First-principles data

Within LDA, B3PAsSb (space group P3m1) is found to have a theoretical E_g (direct) of 1.712 eV.